- CsAmCdPo₃ (Cmcm): r²SCAN+rVV10 volume 39.9 Å³/atom
- Li3InBr6 (C2/c): r²SCAN+rVV10 electrons per atom (filled shells, In 5s) 0.9, band centre from the valence band top (filled shells, In 5s) -5.40 eV, electrons per atom (filled shells, In 5p) 1.5, electrons per atom (filled shells, Br 4p) 5.5, band centre from the valence band top (filled shells, Br 4p) -1.34 eV
- Y₂MgAg₅ (I4/mmm): r2SCAN bulk modulus 76 GPa
- SrRh₂H₇ (Cmmm): r2SCAN width of hyperbolic range 1.76 eV, mean interband ε2 from 800 to 2500 nm 6.1